HSE run on monoclinic RbTlCdSe3 [C2, #5] finished: calculated direct band gap = 1.63 eV
HSE run on tetragonal Tl2MgSnSe4 [I-42m, #121] finished: calculated direct band gap = 1.07 eV, calculated Eg (with SOC) = 0.87 eV
HSE run on cubic Ni2SiO4 [Fd-3m, #227] finished: calculated direct band gap = 4.98 eV
HSE run on orthorhombic MgZnNbO2F3 [Pmn21, #31] finished: calculated direct band gap = 2.42 eV